First-principles data

amorphous SiO$_{2}$ with a surface Si-CH$_{3}$ density of 4.1 nm⁻², F atom (bonded to Hf; F-Hf 1.90 Å; one of 2 alike) of intact adsorbed HfF4, coverage 0.69 per nm² by PBEsol ΔSCF on r²SCAN+rVV10 geometries (remark: not checked against measurements; one small patch, and a learned potential made the glass) -> core-level F 1s binding-energy shift (relative to F bonded to Hf in gaseous HfF4) -2.81 eV